DFT results

- MoSeS/PtSe2 bilayer: HSE06 with r²SCAN's spin-orbit shift theoretical band gap E_g of PtSe2 1.741 eV, theoretical band gap E_g of MoSeS 1.938 eV
- monoclinic Ta2Se3(10-1)/tetragonal Ca4As2O(001) interface: r²SCAN+rVV10 d_min (film–substrate) 2.95 Å, interface dipole 1.03 eV
- β-AlGaO3/β-(Al0.625Ga0.375)2O3 heterojunction, coherently strained to (010)-oriented β-Al0.5Ga1.5O3: a dielectric-dependent hybrid with spin–orbit coupling conduction band discontinuity ΔE_c (positive if higher in β-(Al0.625Ga0.375)2O3) 0.198 eV, theoretical band gap E_g of β-AlGaO3 6.261 eV, theoretical band gap E_g of β-(Al0.625Ga0.375)2O3 6.528 eV
- cubic CdTe(110)/orthorhombic LaInO3(100) interface: r²SCAN+rVV10 W_sep 0.55 J m-2, d_min (film–substrate) 2.17 Å, interface dipole 0.60 eV
- Pm-3m PrHg(110) on F-43m SiGe(110): r²SCAN+rVV10 (remark: this method failed a lab check: work of separation) W_sep 2.46 J m-2
- orthorhombic CaAg(001) deposited on hexagonal Si3N4(10-10): r²SCAN+rVV10 with HSE06 band edges (remark: this method failed a lab check: a barrier's change between two metals on one substrate) n-type barrier height 3.67 eV, p-type barrier height 2.12 eV
- Bi/GaAs(110) Schottky contact: r2SCAN meta-GGA interfacial energy 0.63 J m-2
- P212121 GeF2(100) on P42/nmc ZrO2(001): r²SCAN+rVV10 with HSE06 band edges valence band discontinuity ΔE_v (positive if higher in GeF2) 2.30 eV, conduction band discontinuity ΔE_c (positive if higher in GeF2) 1.75 eV
- largely disordered Hf3Au/amorphous Al2O3 gate stack, interfacial oxygen 7 nm⁻²: r²SCAN with HSE06 band edges (remark: a learned potential made the glass; doubtful) p-type barrier height 4.815 eV
- crystalline NbW/amorphous Al2O3 gate stack, interfacial oxygen 2 nm⁻²: r²SCAN with HSE06 band edges (remark: a learned potential made the glass; doubtful) p-type barrier height 4.025 eV
- film of tetragonal MgAs4(100) on zinc-blende AlSb(110): r²SCAN+rVV10 with HSE06 band edges valence band discontinuity ΔE_v (positive if higher in MgAs4) 0.13 eV, conduction band discontinuity ΔE_c (positive if higher in MgAs4) -0.02 eV
- RuB2 on GaN(000-1): r2SCAN meta-GGA interfacial energy 2.11 J m-2